DFT results

[r2SCAN+rVV10] HBr/GaAs(110) (6.7 molecules nm⁻² adsorbed on the clean surface), simulation cell with a 1.35 nm² cross-section parallel to the surface (remark: a rebuilt layer, which a real surface needn't reach; from a provisional projection): mean H-As ICOHP for added H bonded to 1 As = -6.17 eV, ICOBI-derived mean bond order of H–As bonds formed by added H having 1 As in the first coordination shell = 0.94